DFT results

DFT-r2SCAN run on LaAlO3 (lanthanum aluminum oxide) in P6_3/mmc finished: E_f = -3.4 eV per atom; vs experiment: LaAlO3 (R-3c): formation enthalpy -3.7185 eV/atom (298 K)